Computed values

| Compound | Space group | Functional | Remark | Result | lab value |
|---|---|---|---|---|---|
| SrPt2P (strontium platinum phosphide) | P6222 | DFT (r2SCAN) | - | DOS(EF) (with SOC) 0.38 per eV per atom | - |
| Sb(SO4)(OH)·H2O | P21/c | r2SCAN+rVV10 | - | dNN(H–O) 0.98 angstrom; dNN(S–O) 1.46 angstrom; dNN(Sb–O) 2.05 angstrom | - |
| TiP-type hafnium monophosphide | - | DFT (r2SCAN) | - | abs. cross section per particle volume (small sphere in water, 400–700 nm) 18 μm²/μm³; abs. cross section per particle volume (small sphere in water, 700–1350 nm) 4.9 μm²/μm³ | - |
| Ag-Ga-Al compound Ag6GaAl | P4/mmm | DFT (r2SCAN) | - | Al 3p PDOS per atom integrated over occupied states 2.6; mean energy of the filled aluminum 3p states measured from the Fermi level -3.55 eV | - |
| Sc3IrGa2AlGe2 | Amm2 | DFT (r2SCAN) | - | R at λ = 450 nm 51 %; R at λ = 550 nm 50 %; R at λ = 633 nm 48 %; R at λ = 650 nm 48 % | - |
| Ba2MnTeSe2 | Pnma | r2SCAN+rVV10 | - | bulk modulus B 39 GPa | - |
| Cs6HgCl8 (cesium mercury chloride) | R-3 | r2SCAN+rVV10 | - | mh* along c 50 mₑ | - |
| Tm-Cd compound TmCd3 | Cmcm | DFT (r2SCAN) | - | ΔHf -0.30 eV per atom | - |
| AlB2-type gadolinium diboride | - | DFT (r2SCAN) | - | ΔHf -0.52 eV per atom | - |
| Y2Mo3O12 | P-421m | hybrid DFT (HSE06) | - | computed band gap 5.03 eV | Y2Mo3O12 (phase not stated): optical gap = 4.1 eV (undoped, sol-gel sample, absorbs water, optical absorption) |
| Sc-W-Cr compound ScWCr4 | F-43m | DFT (r2SCAN) | metallic, and in good metals electrons carry most of the heat | bulk-to-shear modulus ratio 2.64; vl 6.20 km/s; vt 3.11 km/s; average sound speed v_avg 3.49 km/s; ΘD 435 K; minimum phonon thermal conductivity 1.2 W m-1 K-1 | - |
| cadmium orthoarsenate | P21/c | hybrid DFT (HSE06) | - | computed band gap 3.50 eV | - |
| Na2Nb2SeS3 | P3m1 | r2SCAN shifted to the HSE06 gap | - | n∞ 3.28; high-frequency dielectric constant 10.8; RI at 589 nm 4.35; static electronic birefringence 0.855; Δn(589 nm) 1.690; E_onset (direct absorption, α = 1/μm) 1.62 eV | - |
| La-Ni-Cu compound La2NiCu3 | Pmm2 | DFT (r2SCAN) | - | spectral width of the indefinite-permittivity range 0.00 eV; average interband contribution to Im(ε) in the 800–2500 nm range 38 | - |
| Rb2PaI2Br4 | I4/mmm | r2SCAN+rVV10 | - | magnetic moment per atom 0.00 μB/atom | - |
| tetragonal SrSnO3 | I4/mcm | r2SCAN shifted to the HSE06 gap | - | RI at 589 nm (polarization ⊥ c) 1.95; RI at 589 nm (along c) 1.96 | - |
| Y4ZnS2 (yttrium zinc sulfide) | Cmcm | DFT (r2SCAN) | - | average interband contribution to Im(ε) in the 800–2500 nm range 24 | - |
| Pt-Ag compound Pt5Ag3 | C2/m | DFT (r2SCAN) | - | CIE 1976 lightness 85; redness (a*) 1; yellowness (b*) 5; chroma C* 5 | - |
| Tl2PuBrCl4 | R-3m | hybrid DFT (HSE06) | - | computed band gap 2.87 eV | - |
| Y-Co-Ga compound Y8CoGa2 | C2/m | DFT (r2SCAN) | - | Ga 4p PDOS per atom integrated over occupied states 2.6; mean energy of the filled gallium 4p states measured from the Fermi level -1.74 eV | - |
| C12H16NiO2S8 | P-1 | r2SCAN+rVV10 | - | Vzz(Ni) 8.41 ×10²¹ V/m²; quadrupole asymmetry parameter for nickel 0.32; magnitude of e²qQ/h at the Ni site 32.9 MHz; Ni NQR frequency ν_NQR (highest line) 16.7 MHz; Vzz(O) 18.6 ×10²¹ V/m²; quadrupole asymmetry parameter for oxygen 0.95 | - |
| C6O2F4 | P21/c | hybrid DFT (HSE06) | - | computed band gap 2.74 eV | - |
| CsK3Ag2P2 (cesium potassium silver phosphide) | Pm | r2SCAN+rVV10 | - | electron DOS mass mde 0.43 mₑ; conduction band effective density of states Nc at 300 K 7.1e+18 cm⁻³; energy difference between the first and second conduction bands 0.52 eV; mh 5.6 mₑ; density of states effective mass of holes 9.0 mₑ; Nv at 300 K 6.8e+20 cm⁻³ | - |
| Ti4Rh5Zn | P4/mmm | DFT (r2SCAN) | - | Ti 3d PDOS per atom integrated over occupied states 2.7; mean energy of the filled titanium 3d states measured from the Fermi level -2.98 eV; Rh 4d PDOS per atom integrated over occupied states 8.4; mean energy of the filled rhodium 4d states measured from the Fermi level -3.50 eV; Zn 3d PDOS per atom integrated over occupied states 10; mean energy of the filled zinc 3d states measured from the Fermi level -7.60 eV | - |